Calculated properties

crystal & space group & theory & result \\
\hline
ordered Sn$_{0.5}$Ge$_{0.5}$Te & R-3m & LDA & E$_f$ -0.19 eV atom⁻¹ \\
MgPd4Zn3 & P4/mmm & MACE-MPA-0 (machine-learned potential) & bulk modulus B 114 GPa \\